DFT results

harmonic transition-state theory on rev-vdW-DF2 run on reaction MoH(cyclo[CCHCHCHCH])(CO)3* → MoH(CO)3* + cyclo[CCHCHCHCH]* on Mo(110) (remark: this method missed its lab check on barriers; an adsorbate's ring lies on the surface, and has nearly left its metal; the barrier may be far too high, as the path may not begin at the reactant's lowest pose) finished: log10(k_1/s⁻¹), forward step, T = 200 °C = 5.4, log10(k_1/s⁻¹), forward step, T = 300 °C = 6.7, log10(k_1/s⁻¹), forward step, T = 400 °C = 7.7
harmonic transition-state theory on r2SCAN+rVV10//rev-vdW-DF2 run on reaction Ir(C2H4)2(Cp)* → Ir(cyclo[CCHCHCHCH])(C2H4)2* + H* on Ir(111) precovered with 3.7 NH per nm², surface cell area 1.61 nm² (remark: the same calculation in rev-vdW-DF2 missed its lab check on clean surfaces' barriers; the layer has a lower arrangement that the search missed; the layer rearranges into a lower form than its reference; the search may have missed a lower arrangement of the layer; may be too fast, as any rise to the separated fragments isn't counted) finished: log10(k_1/s⁻¹), forward step, T = 200 °C = 11.6, log10(k_1/s⁻¹), forward step, T = 300 °C = 11.8, log10(k_1/s⁻¹), forward step, T = 400 °C = 11.9
harmonic transition-state theory on RPBE//rev-vdW-DF2 run on reaction Rh(CH2CHCHCH2)(Cp)* → Rh(Cp)* + CH2CHCHCH2* on Rh(111) precovered with 10.2 O per nm², surface cell area 1.57 nm² (remark: an adsorbate's ring lies on the surface, and has nearly left its metal; DFT didn't follow the whole path; may be too fast, as any rise to the separated fragments isn't counted; the reactant is unbound in this method, so this means little) finished: log10(k_1/s⁻¹), forward step, T = 200 °C = 13.0, log10(k_1/s⁻¹), forward step, T = 300 °C = 13.1, log10(k_1/s⁻¹), forward step, T = 400 °C = 13.1
harmonic transition-state theory on optB88-vdW//rev-vdW-DF2 run on decomposition of surface-bound CH2CHCH to surface-bound C2H2 and CH2 on aluminum-terminated Ni2Al3(10-11) (remark: the same calculation in rev-vdW-DF2 missed its lab check on barriers) finished: log10(k_1/s⁻¹), forward step, T = 200 °C = 1.9, log10(k_1/s⁻¹), forward step, T = 300 °C = 3.8, log10(k_1/s⁻¹), forward step, T = 400 °C = 5.2, log10(k_rev/s⁻¹) at 300 °C, per site at unit coverages = -0.9
harmonic transition-state theory on r2SCAN+rVV10//rev-vdW-DF2 run on I transfer from adsorbed SiI2CH3 to the Mo/Si-terminated tetragonal MoSi2(110) surface to give SiICH3* and I* (remark: the same calculation in rev-vdW-DF2 missed its lab check on barriers; further bonds break past the saddle) finished: log10(k_1/s⁻¹), forward step, T = 200 °C = 11.1, log10(k_1/s⁻¹), forward step, T = 300 °C = 11.4, log10(k_1/s⁻¹), forward step, T = 400 °C = 11.6, log10(k_rev/s⁻¹) at 300 °C, per site at unit coverages = 12.6
harmonic transition-state theory on rev-vdW-DF2 run on reaction Al(N(CH3)2)3* → Al(N(CH3)2)2* + N(CH3)2* on Al-terminated RuAl(100) precovered with 2.5 (Cp) per nm², surface cell area 1.61 nm² (remark: this method missed its lab check on clean surfaces' barriers; may be too fast, as any rise to the separated fragments isn't counted) finished: log10(k_1/s⁻¹), forward step, T = 200 °C = 5.8, log10(k_1/s⁻¹), forward step, T = 300 °C = 7.4, log10(k_1/s⁻¹), forward step, T = 400 °C = 8.5
harmonic transition-state theory on RPBE//rev-vdW-DF2 run on reaction Ru(EtCp)(dmpd)* → Ru(dmpd)* + (EtCp)* on Ru(10-15) precovered with 5.9 O per nm², 1.69 nm² cell, dmpd: 2,4-dimethylpentadienyl (remark: the layer rearranges into a higher form than its reference, and a lower one may exist; the barrier may be far too high, as the path may not begin at the reactant's lowest pose; the search may have missed a lower arrangement of the layer; may be too fast, as any rise to the separated fragments isn't counted) finished: log10(k_1/s⁻¹), forward step, T = 200 °C = -9.4, log10(k_1/s⁻¹), forward step, T = 300 °C = -5.4, log10(k_1/s⁻¹), forward step, T = 400 °C = -2.5
harmonic transition-state theory on optB88-vdW//rev-vdW-DF2 run on reaction of adsorbed H2 with adsorbed F to give adsorbed HF and adsorbed H on the (100) surface of HfN terminated by both Hf and N (remark: the same calculation in rev-vdW-DF2 missed its lab check on barriers; freeing the products takes more than this barrier; only an estimate, as no saddle converged; a reactant or product has no intact minimum) finished: log10 of the forward reaction rate per site in s⁻¹ at unit coverages and 200 °C = -5.8, log10 of the forward reaction rate per site in s⁻¹ at unit coverages and 300 °C = -2.8, log10 of the forward reaction rate per site in s⁻¹ at unit coverages and 400 °C = -0.8
harmonic transition-state theory on RPBE//rev-vdW-DF2 run on CHCCHCHO* dissociation to CHCHCCH* + O* at the (111) surface of platinum finished: log10(k_1/s⁻¹), forward step, T = 200 °C = -4.7, log10(k_1/s⁻¹), forward step, T = 300 °C = -1.6, log10(k_1/s⁻¹), forward step, T = 400 °C = 0.5, log10(k_rev/s⁻¹) at 300 °C, per site at unit coverages = 4.4
harmonic transition-state theory on optB88-vdW//rev-vdW-DF2 run on reaction PtCl2(CO)2* → PtCl2(CO)* + CO* on Si-terminated PtSi(011) (axes b < a < c) precovered with 3.8 N(CH3)2 per nm², surface cell area 1.58 nm² (remark: the same calculation in rev-vdW-DF2 missed its lab check on clean surfaces' barriers; an adsorbed state may be short-lived; it may split as it lands; DFT didn't follow the whole path; may be too fast, as any rise to the separated fragments isn't counted) finished: log10(k_1/s⁻¹), forward step, T = 200 °C = 9.8, log10(k_1/s⁻¹), forward step, T = 300 °C = 10.5, log10(k_1/s⁻¹), forward step, T = 400 °C = 11.0
harmonic transition-state theory on RPBE//rev-vdW-DF2 run on reaction Ni(CH2CHCH2)2* → Ni(CH2CHCH2)* + CH2CHCH2* on the Ni/Si termination of NiSi(111) precovered by I at 5.2 per nm², surface cell area 1.16 nm² (remark: the layer rearranges into a higher form than its reference, and a lower one may exist; the saddle has no imaginary mode on a rigid slab; the surface itself rearranges; may be too fast, as any rise to the separated fragments isn't counted; the reactant is unbound in this method, so this means little) finished: log10(k_1/s⁻¹), forward step, T = 200 °C = 13.0, log10(k_1/s⁻¹), forward step, T = 300 °C = 13.1, log10(k_1/s⁻¹), forward step, T = 400 °C = 13.1
harmonic transition-state theory on r2SCAN+rVV10//rev-vdW-DF2 run on the reaction Al(N(CH3)2)(CH3O)* → Al(CH3O)* + N(CH3)2* on Al-terminated D023-ZrAl3(110) (remark: the same calculation in rev-vdW-DF2 missed its lab check on barriers) finished: log10(k_1/s⁻¹), forward step, T = 200 °C = 3.1, log10(k_1/s⁻¹), forward step, T = 300 °C = 4.9, log10(k_1/s⁻¹), forward step, T = 400 °C = 6.2, log10(k_rev/s⁻¹) at 300 °C, per site at unit coverages = 4.9
harmonic transition-state theory on RPBE//rev-vdW-DF2 run on SiH3Cl* → SiH2Cl* + H* on Co/Si-terminated CoSi(100) with 2.6 acac per nm², 1.56 nm² cell, acac: acetylacetonate (remark: the barrier may be too high, as the path starts above the reactants' lowest state; the reactant is unbound in this method, so this means little) finished: log10(k_1/s⁻¹), forward step, T = 200 °C = 7.2, log10(k_1/s⁻¹), forward step, T = 300 °C = 8.3, log10(k_1/s⁻¹), forward step, T = 400 °C = 9.1
harmonic transition-state theory on RPBE//rev-vdW-DF2 run on CoH(PF3)4(a) → CoH(PF3)3(a) + PF3(a), CoSi2(110), Co/Si termination (remark: the reactant is unbound in this method, so this means little) finished: log10(k_1/s⁻¹), forward step, T = 200 °C = -4.0, log10(k_1/s⁻¹), forward step, T = 300 °C = -0.8, log10(k_1/s⁻¹), forward step, T = 400 °C = 1.4